Calculated properties

CoO [P42/mmc], on the lattice of CrO by DFT-PBEsol => average nearest-neighbor distance ⟨dNN⟩ 1.953 angstrom, average nearest-neighbor distance at the 4-coordinate Co site 1.953 angstrom
zirconium digermanide [Fddd], at the lattice parameters of TaGe2 by DFT (r2SCAN) => average nearest-neighbor distance ⟨dNN⟩ 2.621 angstrom, average nearest-neighbor distance at the 14-coordinate Zr site 2.967 angstrom
LaCO3F [P-62m], [0001], [11-20] shear strain component = +2.4% by DFT (r2SCAN) => average nearest-neighbor distance ⟨dNN⟩ 1.654 angstrom, d_min(F–first shell) 2.373 angstrom, maximum distance from F to its first-shell neighbors 2.687 angstrom
BaAgAuF6 [C2], [001], [010] shear strain component = +2.25% by DFT (r2SCAN) => average nearest-neighbor distance ⟨dNN⟩ 2.092 angstrom, d_min(Ag–first shell) 2.148 angstrom, maximum distance from Ag to its first-shell neighbors 2.403 angstrom
MAX-phase Ti2CGe, +1.5% equibiaxial strain in (10-10), other strain components zero by DFT (r2SCAN) => average nearest-neighbor distance ⟨dNN⟩ 2.287 angstrom, d_min(C–first shell) 2.126 angstrom, maximum distance from C to its first-shell neighbors 2.141 angstrom
rubidium niobate [R3m], at the lattice parameters of KNbO3 by DFT-PBEsol => average nearest-neighbor distance ⟨dNN⟩ 2.078 angstrom, average nearest-neighbor distance at the 12-coordinate Rb site 2.831 angstrom
SrCa2LaRh [P4/mmm], at the lattice parameters of SrCa2LaNi by DFT (r2SCAN) => average nearest-neighbor distance ⟨dNN⟩ 3.027 angstrom, average nearest-neighbor distance at the 6-coordinate Rh site 2.838 angstrom
MgCd3Zn2Se6 [P3m1], +2.4% equibiaxial strain in (11-20), other strain components zero by hybrid DFT (HSE06) => average nearest-neighbor distance ⟨dNN⟩ 2.599 angstrom, d_min(Se–first shell) 2.512 angstrom, maximum distance from Se to its first-shell neighbors 2.711 angstrom
Ti2TaCu3 [P2/m], at the lattice parameters of Ti2TaAl3 by DFT-PBEsol => average nearest-neighbor distance ⟨dNN⟩ 2.772 angstrom, average nearest-neighbor distance at the 12-coordinate Cu site 2.826 angstrom
MgTlP [P4/nmm] by DFT (r2SCAN) (remark: doubtful) => average nearest-neighbor distance ⟨dNN⟩ 2.818 angstrom, a-axis lattice constant 4.453 angstrom, cell parameter along the c axis 7.265 angstrom
ScTi2B6 [P6/mmm], at the lattice parameters of ScV2B6 by DFT (r2SCAN) => average nearest-neighbor distance ⟨dNN⟩ 1.928 angstrom, average nearest-neighbor distance at the 12-coordinate Ti site 2.356 angstrom
Ga6P2AsSb3 [P3m1], +3.6% uniaxial strain along [0001], other dimensions held by DFT (r2SCAN) => average nearest-neighbor distance ⟨dNN⟩ 2.514 angstrom, d_min(Ga–first shell) 2.412 angstrom, maximum distance from Ga to its first-shell neighbors 2.736 angstrom